With r²SCAN + T-matrix and Boltzmann transport, we obtain for a substitutional Sc impurity at the Zn site in ZnInGaO4 (R3m, #160) (ordered model, charge +1, no free-carrier scattering, 1e20 defects/cm³, averaged over directions) (remark: this method missed its lab check on dopants that give free carriers; the defect's scattering is probably a little low; the real, disordered material conducts heat much less well) a kL (T = 300 K, boundary scattering length 20 nm) of 5.45 W m⁻¹ K⁻¹, a kL (T = 300 K, boundary scattering length 100 nm) of 9.76 W m⁻¹ K⁻¹ and a kL (T = 300 K, boundary scattering length 1000 nm) of 16.7 W m⁻¹ K⁻¹.